compound	case	theory	remark	Rh 3d5/2 binding energy (referenced to the Fermi level, calibrated to one measured line) [eV]	Rh 3d5/2 core-level shift with respect to the substrate line [eV]	initial-state contribution to the Rh 3d5/2 core-level shift relative to the substrate peak [eV]	Rh 3d5/2 XPS shift due to final-state effects, measured from the substrate's own peak [eV]
bare Rh(111) surface	surface Rh atom (bonded to H and 9 Rh, and to Si of the adsorbate; 0.1 Å above the adsorbate-free surface's top heavy atom; one of 2 alike) beside intact adsorbed SiH2, surface concentration Γ = 1.01 nm⁻²	r2SCAN ΔSCF on r2SCAN+rVV10 geometries	its lab check passed, but had no case like this; partly dissociated, with a bond stretched by over 18%; at best metastable, as a reacted form is lower	307.28	0.06	-0.23	0.29